Computed values

cubic diamond (C), Naᵢ defect by HSE06 hybrid DFT (remark: this charge state isn't settled) -> nearest-neighbour Na–C distance, charge state -1 1.73 Å